DFT results

We ran PET-MAD-S 1.6 (machine-learned potential) on Ga substituting for Ge in GeSiO4 [Cmmm] (under +1.6% of biaxial strain in the (001) plane ({001} on the underlying tetragonal axes), 1 in 4) and found that its substitution energy E_sub is 1.26 eV.

When the Sb_{Mo} defect in 2H-MoSe2 (1 out of 8) is calculated with PET-OMat-S+D3(BJ) (machine-learned potential), the substitution energy E_sub is 4.43 eV.